Simulation summary

near-interface Si dangling bond (three Si–C back bonds) in model 2 of polar-face 4H-SiC/SiO2 after H addition, 0.8 Å from the SiO2/4H-SiC(0001) Si-face interface (interface 1), on the 4H-SiC side
functional: HSE06
remark: one site in one model; shallow levels aren't counted; a lower structure may be missing
thermodynamically stable charge state over the entire 4H-SiC band gap: 0.00 e